DFT results

1. Mg17La2 [P63/mmc], -3% biaxial strain in the (11-20) plane: PET-MAD-S 1.6 (machine-learned potential) strain energy 13.54 meV per atom, ⟨σ_∥⟩ (tension positive) -3.050 GPa
2. Mo2Nb2Ta2C3 [No. 12], +3% (001) biaxial strain, out-of-plane dimension fixed: MACE-MPA-0 (machine-learned potential) strain energy 38.52 meV per atom, ⟨σ_∥⟩ (tension positive) 13.86 GPa